DFT results

| crystal | space group | system | theory | remark | result |
|---|---|---|---|---|---|
| Ac₂MgHfS₆ | P2₁/c, monoclinic | - | r2SCAN+rVV10 | - | cell volume per atom 23 Å³ per atom |
| BiZnF₇ | Imma, orthorhombic | - | r2SCAN+rVV10 | - | bulk modulus B0 25 GPa |
| Ag₁₆HfTa₁₄MoO₄₈ | R3, rhombohedral | (112̄0) surface | r2SCAN meta-GGA | - | E_surf 1.2 J m⁻² |
| Mg4W13Ru12 | I-43m | (310) surface | r2SCAN meta-GGA | - | E_surf 2.8 J m⁻² |
| CsY₃Te₄ | R3̄m, rhombohedral | - | r2SCAN+rVV10 | - | shear modulus 20 GPa; Young's modulus 52 GPa |
| BaMn3O6 | C2/m | - | r2SCAN meta-GGA | the magnetic order is undecided | maximum local moment m_max 3.17 μ_B; magnetization 0.39 T; spin polarization ratio at the Fermi energy (absolute value) 34 %; magnetic energy difference ΔE = E_other − EFM (lowest-energy other order) -21 meV per magnetic atom |
| Co₄Ge | R3̄m, rhombohedral | - | r2SCAN meta-GGA | - | crystallographic density Dx 9.03 g/cm^3; energy relative to competing phases 46 meV/atom; cohesive energy (E_coh) 4.55 eV atom⁻¹; total DOS at the Fermi energy 0.78 per eV per atom |
| potassium graphite (KC₈) | - | (001) surface | the study of adsorption in HSE06+D4 (starting from r2SCAN's structures) | - | E_ads(O) from HSE06+D4 0.36 eV |